Computed values

| crystal | space group | system | functional | electron effective mass m* [m_e] |
|---|---|---|---|---|
| TiZrPb2N4 | P4mm, #99 | at the lattice parameters of Ba2ZrTiN4 | HSE06 | 0.28 |